DFT results

ordered GaP0.5Sb0.5 (I-42d)
functional: DFT-PBEsol
shear modulus (Hill average): 40.79 GPa
Young's modulus (Hill average): 101.5 GPa
elastic constant C11: 105.1 GPa
elastic constant C12: 46.13 GPa
elastic constant C13: 47.46 GPa
elastic constant C33: 102.6 GPa

Na2HgSI (P4/mmm)
functional: PET-OMAD-S (machine-learned potential)
shear modulus (Hill average): 10.37 GPa
Young's modulus (Hill average): 26.97 GPa
highest zone-centre vibration of the computed cell: 292.2 cm⁻¹